According to HLE17, SrHgF₄ (P4/mmm) (superlattice, 1/1 stacking) has an average electron effective mass of 0.70 m₀.

According to HLE17, Ga2AlP2N (I-4m2) has an average electron effective mass of 0.20 m₀.

At the r²SCAN level, Li6NO5I (F-43m) shows an average electron effective mass of 0.88 m₀.

At the LDA level, HfSe2BrCl (P1) (remark: doubtful) shows an average electron effective mass of 0.99 m₀.

At the rMS-RPBEl level, Cs2TaSI5 (I4mm) (remark: doubtful) shows an average electron effective mass of 1.67 m₀.

At the r²SCAN level, Cd₆TiO₈ (Fm3̄m) shows an average electron effective mass of 0.23 m₀.

According to vdW-DF-C09, MgZnCd2S3Se (Cm) has an average electron effective mass of 0.15 m₀.

According to r²SCAN+D3(BJ), BaLuCuSe₃ (Cmcm) has an average electron effective mass of 0.53 m₀.

At the MS1 level, GeIBr₂ (C2/m) (remark: doubtful) shows an average electron effective mass of 1.21 m₀.

According to r²SCAN, BaSr₄N₂Te₂ (C2/m) has an average electron effective mass of 0.68 m₀.

At the TASK level, CuAl₂AsTe₂ (I4̄m2) shows an average electron effective mass of 0.31 m₀.

At the r²SCAN level, Li4Ge4AsP3 (R3m) shows an average electron effective mass of 0.30 m₀.

At the r²SCAN level, BaLaCuS2Se (Cmcm) shows an average electron effective mass of 0.71 m₀.

According to LDA, Ag₂Al₂SeS₃ (C2) has an average electron effective mass of 0.18 m₀.

At the PBEsol level, Cs₄Ca₂MgZnAs₄ (I4̄2m) shows an average electron effective mass of 0.17 m₀.

At the SCAN+rVV10 level, Mg₃O₂Se (Cc) shows an average electron effective mass of 0.26 m₀.

According to rVV10, MgBiSbF₁₂ (P1) has an average electron effective mass of 1.31 m₀.

At the rVV10 level, Bi₃SbO₄F₄ (Cm) shows an average electron effective mass of 0.58 m₀.

According to r²SCAN, Ag4In3GaO8 (P-3m1) has an average electron effective mass of 0.32 m₀.

According to r²SCAN, AlInB2PAs3 (Cm) has an average electron effective mass of 0.26 m₀.

According to TM, Mg5S4Te (I-4m2) has an average electron effective mass of 0.31 m₀.

According to PBEsol, Sr2PCl (R-3m) (on the lattice of Ba2PCl) has an average electron effective mass of 0.28 m₀.

At the r²SCAN level, Mg₄CdS₅ (I4̄m2) shows an average electron effective mass of 0.29 m₀.

At the r²SCAN+D3(BJ) level, In2Ga2TeSe5 (Cm) shows an average electron effective mass of 0.15 m₀.